PET-OMat-S (machine-learned potential) gives the orthorhombic Fe2CoCu(110) surface (Pmmm) (8.3 Å film) a surface energy of 1.97 J/m2.